We ran ωB97M-V/SMD//B3LYP-D4 on the first intermediate in the aqueous oxidation of the Si-H bond of SiH2(OH)-H by peracetic acid (3 further explicit waters, etchant at 1 mol/L, multistep oxidation; at this point: adduct) and found that its Wiberg bond index (WBI) for the Si-H bond to the departing group is 0.87, its q_IAO(central Si) is 1.01 e and its IAO charge on the leaving H is -0.23 e.
When the acid dissociation [Au(SO₄)(H₂O)]⁻ ⇌ [Au(SO₄)(OH)]²⁻ + H⁺ in aqueous solution (ligand, in any protonation state: sulfate) is calculated with ωB97M-V/SMD//B3LYP-D4 with 12 explicit outer waters (remark: this method missed its lab check; the method's mean absolute error on like measurements is 1.6 log units), the pKa (25 °C) is 9.8 and the standard Gibbs free energy change for the reaction at 25 °C is 56.1 kJ mol⁻¹.
When potassium at an interstitial site (Kᵢ) in ordered Mg₀.₂₅Zn₀.₇₅Se (space group P4̄3m) (an ordered alloy) is calculated with DD-RSH-CAM, the minimum K–Mg interatomic distance in charge state +1 is 2.78 Å.
When chlorine at an interstitial site (Clᵢ) in iridium oxide (space group P4₂/mnm) (Cl takes a site of O and pushes that atom out, under 1 bar of Cl2, if no compound forms) is calculated with PBEsol on rescaled r2SCAN geometries (remark: not checked against measurements), the log₁₀ solubility of Cl (Cl/host atomic ratio) at 100 °C is -86.1, the log₁₀ solubility of Cl (Cl/host atomic ratio) at 400 °C is -49.5 and the log₁₀ solubility of Cl (Cl/host atomic ratio) at 800 °C is -32.5.
We ran r2SCAN ΔSCF on HSE06 geometries on an added Al atom (bonded to 4 O at 1.75 to 1.82 Å; 3.3 Å into the amorphous In2O3 from the interface) at Al on In's site with added H (charge +3; 4.1 Å into the amorphous In2O3 from the interface) in a stack of amorphous HfO2 on amorphous In2O3 (remark: atoms' shifts narrowly missed their lab check; one small model of the interface; includes a wider rearrangement of the stack) and found that its Al 2p core-level binding energy referenced to the a-In₂O₃ VBM (calibrated against one experimental line) is 71.96 eV.
We ran DFT-r2SCAN on Ca/Mo co-substituted Pca2₁ HfO₂ (Ca on 3.12% of cation sites, Mo on 3.12% of cation sites) (stress-free, one quasi-random Hf30CaMoO64 cell, uniform polarization reversal with oxygen crossing the cation planes, through Pbcm) (remark: the same calculation in r2SCAN+rVV10 missed its lab check; real films switch at far lower fields) and found that its theoretical intrinsic coercivity from the steepest slope of the polarization-reversal path, forward is 19.5 MV/cm and its intrinsic coercive field from max. dE/dP along the path, backward switching is 20.2 MV/cm.
We ran r2SCAN-D4/SMD//B3LYP-D4 with 12 explicit outer waters on the aqueous [Cu(C₃H₅O₃)(H₂O)₄]⁺/[Cu(C₃H₅O₃)(H₂O)₂] couple (one e⁻ consumed, 2 H₂O released) (ligand, in any protonation state: L-lactate) (remark: the method's mean absolute error on like measurements is 0.30 V) and found that its standard redox potential (vs. SHE) is 0.06 V.
We ran DFT-r2SCAN on an O atom (bonded to 3 In and 1 Ga at 1.82 to 2.53 Å) in a-In–Ga–Zn–O with cation ratio In:Ga:Zn = 2:1:1 (defect-free, quenched sample 8) (remark: such values missed their lab check; a learned potential made the glass) and found that its ¹⁷O quadrupolar coupling constant C_Q is -4.43 MHz and its EFG asymmetry parameter η is 0.72.